Simulation summary

HSE06 on r2SCAN geometries run on amorphous InGaZnO4 with a low mass density of 4.75 g cm⁻³, H atom (neighbours Ga at 1.58 Å (which has 3 O), In at 2.21 Å (4 O); nearest O at 2.72 and 2.76 Å) at an O vacancy holding one H (charge -1; as H on metal; the missing O was bonded to 2 In and 1 Ga; nearest metals Ga at 1.6 Å, In at 2.3 Å, Ga at 3.3 Å, In at 3.6 Å and In at 3.7 Å) (remark: such values missed their lab check, which had only other elements; a learned potential made the glass; metals trap two of the electrons, and in HSE06 such forms are almost never as stable as charge +1) finished: NQCC C_Q for ²H = 0.085 MHz, asymmetry parameter η of the electric field gradient tensor = 0.07